Computed values

According to DFT-r2SCAN, a single rhodium impurity atom in WC-type ruthenium monoboride has a heat of solution of Rh of -0.22 eV, a heat of solution of Rh at saturation of 0.29 eV and a change of volume by one atom of Rh of 0.3 Å³.
At the DFT-r2SCAN level, a single rhodium impurity atom in α-diniobium carbide (Pnma) shows a heat of solution of Rh of 0.90 eV, a heat of solution of Rh at saturation of 1.57 eV and a change of volume by one atom of Rh of -4.3 Å³.
At the DFT-r2SCAN level, a dilute Rh solute in Ta5N6 (P63/mcm) shows a heat of solution of Rh of 1.14 eV, a heat of solution of Rh at saturation of 1.44 eV and a change of volume by one atom of Rh of 1.9 Å³.